First-principles data

| Crystal | Space group | Case | Theory | Remark | Ionization potential [eV] |
|---|---|---|---|---|---|
| ZnVO$_3$ | No. 62 | (001) slab, 5.0 Å thick film | r²SCAN | - | 5.04 |
| PbSnS$_2$ | No. 59 | (100) slab, 8.2 Å thick film | WC | - | 4.51 |
| CaTl$_2$Br$_4$ | No. 12 | (100) slab, 18.3 Å thick film | HSE | - | 6.76 |
| Hf2N2O | P21/m | (010) surface, 3.4 Å film | r²SCAN | - | 5.07 |
| BiSbS$_3$ | No. 12 | sheet, 1L | PBEsol+D3(BJ) | - | 6.17 |
| SiSe$_2$ | No. 115 | sheet, 1L | HSE06+D3 | - | 5.45 |
| BaMoF$_6$ | No. 148 | (11$\bar{2}$0) slab, 15.9 Å thick film | HSE | doubtful: the result may owe much to the strain of another method's geometry | 5.93 |
| ScSbSe$_3$ | No. 160 | sheet, 1L | rVV10 | doubtful | 6.43 |